La2Ni16In (R3m) by r²SCAN => magnetic moment per atom 0.3 μ_B/atom
CdCl2-type NiI2 (R-3m) by r²SCAN+U+rVV10 => magnetic moment per atom 0.0 μ_B/atom